Simulation summary

tetragonal F2O3Sr2Ti (space group P4/nmm); r2SCAN+D3(BJ); average volume per atom: 13.8 Å³/atom